Simulation summary

With r²SCANh, we obtain for Ba3Ta5O15 (P4/mbm) a calculated band gap of 0.00 eV.